Calculated properties

At the r²SCAN level, wurtzite AlN co-doped with Ca (25% of cation sites) and Ge (25% of cation sites) (σ = 0, single SQS configuration, Al$_{24}$Ca$_{12}$Ge$_{12}$N$_{48}$) (remark: not checked against measurements) shows a lattice constant a of 3.285 Å and a lattice constant c of 5.195 Å.